DFT results

Q: What does PBEsol on HSE06 geometries give for the F_N defect in GaN (charge +1, spin 1/2, about Cs symmetry, nucleus: Ga with 3 N at 1.90 to 1.91 Å and 1 F at 2.07 Å, 3.44 Å from the atom with the most spin, mean of 2 alike) (remark: this charge is never the stable one; the isotropic part lacks core polarization)?
A: The ⁶⁹Ga isotropic hyperfine coupling is 88.6 MHz and the anisotropic part (A∥ − a_iso)/2 of the ⁶⁹Ga hyperfine interaction is 9.76 MHz.